First-principles data

PET-OMat-S (machine-learned potential) predicts that MgCoO2 in P4/mmm has a volume of 10.0 Å³/atom.